Simulation summary

Task: estimate the r2SCAN+D3(BJ)-ATM result for Pd3Pt3Ag2 in C2/m (remark: doubtful).
Answer: ΔE_mix vs. Cmmm Pd3Ag and Cmmm Pt3Ag -10.22 meV/atom